Simulation summary

[PET-MAD-S 1.6 (machine-learned potential)] Ca6SnSiNF (space group F-43m) (remark: doubtful: the cell and its end members may not have kept one structure): mixing energy relative to Ca6Sn2NF and Ca6Si2NF in the Fm-3m structure = 5.005 meV atom⁻¹